Q: What does HSE06 (partly with r2SCAN force constants) + T-matrix and Boltzmann transport give for a substitutional vanadium atom in diamond-cubic Ge (space group Fd-3m) (q = -1, 2S = 2, no scattering by free electrons or holes) (remark: the same calculation in r2SCAN missed its lab check on dopants that give free carriers; leaves out scattering by the defect's spin or reorientation; from a small supercell, whose images affect the defect strongly)?
A: The lattice thermal conductivity at 300 K (1e17 defects/cm³) is 66.4 W/(m K), the lattice thermal conductivity at 300 K (1e18 defects/cm³) is 65.6 W/(m K), the lattice thermal conductivity at 300 K (1e19 defects/cm³) is 59.5 W/(m K), the lattice thermal conductivity at 300 K (1e20 defects/cm³) is 40.3 W/(m K) and the lattice thermal conductivity at 300 K (1e21 defects/cm³) is 17.3 W/(m K).